Calculated properties

We ran rev-vdW-DF2//r2SCAN+rVV10 on the reaction CH4(g) → CH3* + H* (dissociative adsorption; CH3 goes to the In adatom and H to the N rest atom) at an adatom and the nearest rest atom (bare In and bare N) on InN (000-1) surface, 2×2, In adatoms, otherwise adsorbate-free (surface cell area 1.30 nm²) (remark: r2SCAN+rVV10 missed its lab check on barriers; a spin crossing wasn't calculated) and found that its activation energy with respect to the adsorbed reactant is 0.58 eV, its ΔE‡ measured from the infinitely separated reactants is 0.42 eV, its barrier for the reverse reaction is 2.44 eV and its overall energy barrier (largest rise from any state to a later one) is 0.58 eV.
We ran HSE06-D3(BJ)//r2SCAN+rVV10 with a CCSD(T) cluster correction on the reaction O-SiH2I* + N2O → O-SiHI(OH)* + N2 (oxidant's insertion; following O-H* + SiH2I2 → O-SiH2I* + HI; the grafted Si is bonded to one O of the surface) on low-cristobalite SiO2(101) carrying 4.9 single (Q³) SiOH groups per 100 Å² (1.63 nm² surface cell) (remark: not checked against measurements) and found that its ΔE‡ relative to the adsorbed reactants is 2.04 eV, its energy of the activated complex with the isolated reactants taken as zero is 1.74 eV, its reverse barrier from the adsorbed products is 6.59 eV and its overall energy barrier including desorption (largest rise from any state to a subsequent one) is 2.04 eV.
We ran RPBE//r2SCAN+rVV10 on the reaction SiH3* → SiH2* + H* (further dissociation; following SiH3(NiPr2) → SiH3* + NiPr2*; the grafted Si is bonded to one N of the surface) on bare β-Si3N4(0001) (1.50 nm² surface cell) (remark: not checked against measurements) and found that its activation energy is 0.46 eV and its activation energy of the backward reaction is 0.20 eV.
We ran PBE0-D3(BJ) on r2SCAN+rVV10 geometries on the reaction Si-O + NH3 → Si-NH2 + H-O of one molecule with one Si-O bond in non-crystalline SiOₓ of composition x = 1.5 (Si44O66 cell) (a single typical 1.61 Å bond between the attacked Si (bound to 4 O) and the leaving O (bound to 2 Si, bond angle 165°)) (remark: barely checked against measurements; the glass is a bond-switching model; other bonds change too; probably about 0.2 eV too low, to judge by coupled cluster on molecules; includes the molecule's move from another atom, where it may react more easily) and found that its E_act with respect to the molecule's most favorable state next to the bond is 2.58 eV.
We ran r2SCAN+rVV10 on the ligand transfer F* + CCl4 → Cl* + CFCl3, which hands Cl to the added Zr atom (originally bonded to 6 F) on β-ZrF4(100) with one added ZrF4 unit (1.54 nm² cell) (remark: this method missed its lab check on barriers; the saddle may be that of another motion) and found that its reaction barrier with respect to the adsorbed reactant is 0.52 eV, its relative energy of the transition state, with the separated reactants as zero is 0.08 eV, its reverse barrier from the adsorbed products is 0.35 eV and its overall barrier including desorption (largest rise from any state to a later one) is 0.63 eV.
When the etch step (*Si)SiF3 + Cl(g) → *Si• + SiClF3(g) (Cl• breaking the last Si-Si back bond; once the site has reacted with 2 F2) on Si(110):F with one F per top Si (surface unit cell of 1.25 nm²) is calculated with HSE06-D3(BJ)//r2SCAN+rVV10 with a ωB97M-V cluster correction (remark: r2SCAN+rVV10 missed its lab check on barriers; a barrierless path may exist; semilocal DFT tends to lower or remove radicals' barriers), the reaction barrier with respect to the adsorbed reactant is 0.50 eV.
When the ligand transfer F* + AlCl(CH3)2 → CH3* + AlFCl(CH3), which hands CH3 to the added Al atom (originally bonded to 5 F; already with 1 CH3 in place of as many F) on defective α-AlF3(01-12) surface with one AlF3 added as an ad-unit (surface unit cell of 1.92 nm²) is calculated with RPBE//r2SCAN+rVV10 (remark: r2SCAN+rVV10 missed its lab check on barriers; a higher saddle may lie on the way; a lower path may exist; the barrier may be largely the molecule's release from another site; the saddle covers only part of the step), the reaction barrier with respect to the adsorbed reactant is 1.39 eV, the relative energy of the transition state, with the separated reactants as zero is 0.41 eV, the reverse barrier from the adsorbed products is 1.98 eV and the overall barrier including desorption (largest rise from any state to a later one) is 1.67 eV.
We ran HSE06-D3(BJ)//r2SCAN+rVV10 on the ligand transfer F* + AlH(CH3)2 → H* + AlF(CH3)2, which hands H to a top Hf atom (originally bonded to 6 F) on (100) surface of HfF4 (surface unit cell of 1.52 nm²) (remark: r2SCAN+rVV10 missed its lab check on barriers; a higher saddle may lie on the way; a lower path may exist) and found that its reaction barrier with respect to the adsorbed reactant is 0.61 eV, its relative energy of the transition state, with the separated reactants as zero is -1.24 eV, its reverse barrier from the adsorbed products is 0.32 eV and its overall barrier including desorption (largest rise from any state to a later one) is 2.26 eV.
We ran HSE06-D3(BJ)//r2SCAN+rVV10 with a ωB97M-V cluster correction on the etch step (*Ge)2(*GeH)Si(OH) + HF(g) + H2O(g) → (*Ge)2SiF(OH) + *GeH2 + H2O(g) (HF breaking the Si-Ge dimer bond, with H2O as the proton's relay) on Si0.5Ge0.5(100) with each Si–Ge dimer capped by OH at Si and H at Ge, alternating sides along the row (Si site with initial bond lengths Si-O 1.66 Å and Si-Ge 2.39, 2.39, 2.46 Å, breaking the 2.46 Å bond, 1.22 nm² cell) (remark: r2SCAN+rVV10 missed its lab check on barriers; one random arrangement of the alloy) and found that its reaction barrier measured from the adsorbed initial state is 0.96 eV, its transition-state energy minus the sum of the isolated reactant energies is -0.20 eV, its reverse barrier from an intermediate is 1.81 eV and its overall energy barrier (largest increase from any state to a subsequent one, including desorption) is 0.96 eV.
When the reaction P=O + HCl → P(Cl)-OH of one molecule with one P=O bond in borophosphosilicate glass with three B and two P to 14 Si (modelled as Si28B6P4O75) (mean over 2 typical bonds) is calculated with r2SCAN+rVV10 (remark: barely checked against measurements; the glass is a bond-switching model; probably about 0.2 eV too low, to judge by coupled cluster on molecules; many such bonds gave no path; the molecule may have easier ways to react), the E_act with respect to the molecule's most favorable state next to the bond is 1.36 eV.
We ran RPBE//r2SCAN+rVV10 on the reaction Ge-H* + AlMe3 → Ge-Me* + AlHMe2 (ligand's swap with surface hydrogen) on Ge(100)-(2×1) with H-Ge-Ge-H surface dimers (surface cell area 1.28 nm²) (remark: not checked against measurements) and found that its activation energy with respect to the adsorbed reactant is 1.03 eV, its ΔE‡ measured from the infinitely separated reactants is 1.32 eV, its reverse barrier from the adsorbed products is 0.78 eV and its overall energy barrier including desorption (largest rise from any state to a later one) is 1.32 eV.
When the ligand transfer F* + SiI(CH3)3 → I* + SiF(CH3)3, which hands I to a top Zn atom (originally bonded to 4 F and 1 O) on fluorinated ZnO(10-10) in the wurtzite structure, 11.9×10¹⁴ F/cm² (surface unit cell of 1.34 nm²) is calculated with HSE06-D3(BJ)//r2SCAN+rVV10 (remark: r2SCAN+rVV10 missed its lab check on barriers; a higher saddle may lie on the way; the surface is metastable, as it has a lower form), the reaction barrier with respect to the adsorbed reactant is 0.38 eV, the relative energy of the transition state, with the separated reactants as zero is -0.36 eV and the reverse barrier from the adsorbed products is 1.57 eV.
We ran ωB97M-V//r2SCAN+rVV10 on the reaction W(CO)6 → W(CO)5* + CO (neutral ligand's displacement) on hydroxylated m-HfO2(-111) with 2.3 terminal and 2.3 bridging OH groups per nm² (surface cell area 1.31 nm²) (remark: not checked against measurements; a more strongly bound state lies off this path; the barrier may be largely the molecule's release from another site) and found that its activation energy with respect to the adsorbed reactant is 1.49 eV and its overall energy barrier including desorption (largest rise from any state to a later one) is 1.49 eV.
We ran r2SCAN+rVV10 on the reaction AlCH3(g) + H* → AlH(CH3)* (insertion in a surface bond) at a surface N atom on H-covered AlN(000-1) (H on three top atoms in four, 1.00 nm² cell) (remark: not checked against measurements) and found that its ΔE‡ relative to the adsorbed reactants is 0.82 eV, its energy of the activated complex with the isolated reactants taken as zero is -0.87 eV and its activation energy of the backward reaction is 2.18 eV.
We ran r2SCAN+rVV10 on the ligand transfer F* + SiFCl3 → Cl* + SiF2Cl2, which hands Cl to a top Li atom (originally bonded to 5 F) on (100) surface of LiF (surface unit cell of 1.18 nm²) (remark: this method missed its lab check on barriers; a lower path may exist; the saddle may be that of another motion) and found that its reaction barrier with respect to the adsorbed reactant is 0.85 eV, its relative energy of the transition state, with the separated reactants as zero is 0.42 eV, its reverse barrier from the adsorbed products is 0.99 eV and its overall barrier including desorption (largest rise from any state to a later one) is 0.85 eV.
We ran r2SCAN+rVV10 on the reaction Cl* + H* → HCl(g) (recombinative desorption) at two bonded surface atoms (Ga-Cl and N-H) on otherwise adsorbate-free GaN(11-20) surface (surface cell area 1.14 nm²) (remark: this method missed its lab check on barriers; other bonds change too; the saddle covers only part of the step) and found that its activation energy is 2.02 eV, its reverse barrier from an intermediate is 2.03 eV and its overall energy barrier including desorption (largest rise from any state to a later one) is 2.44 eV.
When the reaction F* + BF2* → BF3 (ligand's removal by a reducing agent's fragment; following BF3 → BF2* + F*; the grafted B is bonded to three Ta of the surface) on Ta(110) surface, no adsorbates or surface termination groups (surface cell area 1.23 nm²) is calculated with r2SCAN+rVV10 (remark: not checked against measurements), the activation energy is 0.78 eV and the reverse barrier from the adsorbed products is 0.07 eV.
When the reaction Br* + H* → HBr(g) (recombinative desorption) at two bonded surface atoms (C-Br and C-H) on otherwise H-terminated diamond (110) surface (surface cell area 1.07 nm²) is calculated with RPBE//r2SCAN+rVV10 (remark: r2SCAN+rVV10 missed its lab check on barriers; a higher saddle may lie on the way; a lower path may exist; the products lie above the transition state; the saddle covers only part of the step; the saddle may be that of another motion; the surface rearranged as it relaxed), the activation energy is 1.57 eV and the overall energy barrier including desorption (largest rise from any state to a later one) is 1.75 eV.
We ran rev-vdW-DF2//r2SCAN+rVV10 on the reaction AlMe3 → AlMe2* + Me* (dissociative adsorption) on Ag(111) surface, no adsorbates or surface termination groups (surface cell area 1.15 nm²) (remark: r2SCAN+rVV10 missed its lab check on barriers) and found that its activation energy with respect to the adsorbed reactant is 0.71 eV, its ΔE‡ measured from the infinitely separated reactants is 0.08 eV, its barrier for the reverse reaction is 0.01 eV and its overall energy barrier (largest rise from any state to a later one) is 0.71 eV.
We ran r2SCAN+rVV10 on the reaction C(CH3)3* → H* + CH2C(CH3)2(g) (β-hydride elimination; the group's β H atom goes to the Ga atom that bore the alkyl) at a threefold atom at the trench's edge and the dimer atom that it bears (Ga-C(CH3)3 and bare As) on otherwise clean GaAs(001)-β2(2×4) surface (surface cell area 2.55 nm²) (remark: not checked against measurements) and found that its activation energy is 1.40 eV, its reverse barrier from the adsorbed products is 0.47 eV and its overall energy barrier including desorption (largest rise from any state to a later one) is 1.40 eV.
When the ligand transfer O* + WOF4 → O-WOF3* + F*, which hands F to a top Mo atom (originally bonded to 6 O) on clean α-MoO3(010) (surface unit cell of 1.29 nm²) is calculated with r2SCAN+rVV10 (remark: not checked against measurements; a higher saddle may lie on the way; a lower path may exist; the slab may be too thin), the reaction barrier with respect to the adsorbed reactant is 1.05 eV, the relative energy of the transition state, with the separated reactants as zero is 0.37 eV, the reverse activation barrier, Ea,rev is 0.25 eV and the overall barrier (largest rise from any state to a later one) is 1.05 eV.
We ran r2SCAN on r2SCAN+rVV10 geometries on the reaction Mg-O + NH3 → Mg-NH2 + H-O of one molecule with one Mg-O bond in glassy CaMgSi2O6 (a 1.97-Å bond chosen so that the product is low in energy, with 4 O on the attacked Mg and 1 Si plus 2 Mg on the leaving O at 112° and 125° to the bond) (remark: barely checked against measurements; a learned potential made the glass; other bonds change too; probably about 0.2 eV too low, to judge by coupled cluster on molecules; the search is unsure in glasses with a metal; includes the molecule's move from another atom, where it may react more easily; the attacked bond doesn't fully break) and found that its E_act with respect to the molecule's most favorable state next to the bond is 1.49 eV.
When the reaction O-ZnMe* + H2O → O-Zn(OH)* + CH4 (co-reactant's ligand exchange; following O-H* + ZnMe2 → O-ZnMe* + CH4; the grafted Zn is bonded to one O and one OH of the surface) on hydroxylated rutile SnO2 (110) surface with terminal and bridging OH densities of 4.7 and 4.7 nm⁻² respectively (surface cell area 1.29 nm²) is calculated with HSE06-D3(BJ)//r2SCAN+rVV10 (remark: r2SCAN+rVV10 missed its lab check on barriers; sensitive to the slab's thickness), the activation energy with respect to the adsorbed reactant is 1.14 eV and the ΔE‡ measured from the infinitely separated reactants is 0.29 eV.
When the reaction O-ZnCl* + H2O → O-Zn(OH)* + HCl (co-reactant's ligand exchange; following O-H* + ZnCl2 → O-ZnCl* + HCl; the grafted Zn is bonded to one O and one OH of the surface) on hydroxylated bixbyite In2O3(111), with 3.4 bridging OH per nm² (1.78 nm² cell) is calculated with rev-vdW-DF2//r2SCAN+rVV10 (remark: r2SCAN+rVV10 missed its lab check on barriers; a lower path may exist; no saddle was found), the activation energy with respect to the adsorbed reactant is 2.29 eV.